{"formula": "Heusler MnNi2Sb", "sg": "Fm-3m", "case": "(110) surface, 6.3 Å film", "xc": "PBEsol", "work function φ [eV]": 4.6}
{"formula": "Ga4Se3S", "sg": "Cm", "case": "sheet, 4 layers", "xc": "PBEsol+D3", "reciprocal of the direction-averaged inverse hole effective mass [mₑ]": 3.555}
{"formula": "HfC", "sg": "No. 186", "case": "boron-for-carbon substitution (BC) (4-fold site), 1 in 16", "xc": "PBEsol", "cell length a [Å]": 3.754, "unit cell dimension c [Å]": 9.277, "average bond length at the dopant site (4 nearest neighbors) [Å]": 2.376, "relative variation of the volume per atom [%]": -0.028}
{"formula": "HfZrSe2Te2", "sg": "Cm", "case": "sheet, 1 layer", "xc": "rev-vdW-DF2", "work function φ [eV]": 5.0}